A neutral iron-on-tin antisite in L21 SnFeRu2 (32-atom cell) was studied in AM05, where its density of electronic states g(E) within roughly 0.4 eV on either side of the Fermi level equals 0.868 states/eV per atom, its spin polarisation in the vicinity of the Fermi level equals 22.33 %, its M_tot per cell equals 35.46 μ_B and its largest local spin magnetic moment μ_spin equals 3.047 μ_B. Within GGA-PBEsol, germanium-site carbon (site 4 of 6) in Ge6STe5 [P1] (1 in 12) is found to have a lattice parameter a of 4.188 Å, a lattice parameter b of 6.998 Å, a c of 10.73 Å, a mean dopant–neighbour distance over the 6 closest atoms of 2.842 Å and a volume change per atom of -2.721 %. Within HSE, a sheet of InGaSe2 [P3m1] (4 layers) is found to have a calculated smallest valence-to-conduction band gap at the same k-point of 1.384 eV. Within GGA-PBEsol, gold-site silver in beta-AuTi3 (1 in 8) is found to have a density of electronic states g(E) within roughly 0.4 eV on either side of the Fermi level of 1.105 states/eV per atom. A neutral missing palladium atom (site 2 of 3) in vysotskite (palladium(II) sulfide) [P42/m] (32-atom cell, Pd-rich) was studied in WC (remark: doubtful: it includes the strain energy of another functional's geometry), where its formation energy E_f equals 2.46 eV. Within GGA-PBEsol, Sc2LuYO6 [R3] is found to have a lattice parameter a of 5.516 Å, a c of 14.46 Å, a crystallographic density D_x of 5.883 g/cm³, a mean nearest-neighbour distance of 2.125 Å and a mean separation ⟨d⟩ between scandium and its 6 closest neighbors of 2.140 Å. phenacite-type germanium(IV) nitride (0001) (4.6 Å film) was studied in GGA-PBEsol, where its VBM depth below vacuum equals 6.14 eV. Within GGA-PBEsol, MgCdSi2As4 [I-4] is found to have a polycrystalline longitudinal elastic wave velocity v_l of 4.895 km/s, a polycrystalline shear wave velocity of 2.609 km/s and a Debye temperature (elastic) of 303.2 K. The (11-20) surface of Cd2Hg2ZnTe5 [R3m] (9.3 Å film) was studied in GGA-PBE, where its calculated smallest valence-to-conduction band gap at the same k-point equals 1.012 eV. Within AM05, a neutral lithium-on-niobium antisite in NbLi4KO5 [P-1] (44-atom cell, from the pure elements) (remark: doubtful: it includes the strain energy of another functional's geometry) is found to have a formation energy E_f of 11.86 eV. Within PET-OMAD-S (machine-learned potential), BiPb (010) [P21/m] (13.4 Å film) (remark: doubtful) is found to have a surface energy of 0.37 J/m^2. VTaZrHfTe8 [P2/m] was studied in PBE+D3(BJ), where its mean separation ⟨d⟩ between tantalum and its 6 closest neighbors equals 2.789 Å and its mean separation ⟨d⟩ between vanadium and its 6 closest neighbors equals 2.737 Å. Within r²SCAN, Bi2GaIn (11-20) [R-3m] (4.3 Å film) (remark: doubtful: it includes the strain energy of another functional's geometry) is found to have a surface energy of 0.34 J/m^2. Na2ClF [P4/mmm] was studied in r²SCANh, where its calculated VBM–CBM gap equals 6.80 eV. Within PW91, In2CO (11-20) [P3m1] (7.4 Å film) (remark: doubtful: it includes the strain energy of another functional's geometry) is found to have a surface energy of 0.87 J/m^2. SnCu3 [P63/mmc] was studied in GGA-PBE, where its lattice parameter a equals 5.599 Å, its c equals 4.301 Å, its crystallographic density D_x equals 8.799 g/cm³, its mean nearest-neighbour distance equals 2.647 Å and its minimum nearest-neighbour distance equals 2.610 Å. Experimentally, SnCu3 (orthorhombic Cu3Ti type, Pmmn) has a density of 8.9 g/cm³.